| compound | space group | system | method | remark | core-level Zr 3d binding-energy shift (relative to the perfect crystal) [eV] | initial-state part of the Zr 3d shift (relative to the perfect crystal) [eV] | final-state (screening) part of the Zr 3d shift (relative to the perfect crystal) [eV] |
|---|---|---|---|---|---|---|---|
| monoclinic ZrO2 | P21/c | Si on Zr's site next to a vacancy of O, charge +2, on the O site with 4 Zr at 2.15 to 2.27 Å and the O site with 3 Zr at 2.05 to 2.16 Å, atom: Zr with 6 O at 2.02 to 2.24 Å, 2.2 Å from the defect | r2SCAN ΔSCF | such values missed their lab check, which had only other elements | 0.61 | 0.60 | 0.01 |